| crystal | system | functional | remark | surface energy [J/m²] |
|---|---|---|---|---|
| antipolar orthorhombic Hf<sub>0.5</sub>Zr<sub>0.5</sub>O<sub>2</sub> (011) surface, space group Pbca | long axis a, with water at a chemical potential of -1.0 eV from a free molecule's energy at 0 K, lowest termination found | r2SCAN+rVV10 | this method missed its lab check | 1.22 |
| the (110) surface of zinc blende (F-43m) GaN | with water at a chemical potential of -1.0 eV from a free molecule's energy at 0 K, lowest termination found | r2SCAN+rVV10 | this method missed its lab check | 0.61 |
| (001) surface of rutile (P42/mnm) GeO2 | with water at a chemical potential of -1.0 eV from a free molecule's energy at 0 K, lowest termination found | r2SCAN+rVV10 | this method missed its lab check | 1.22 |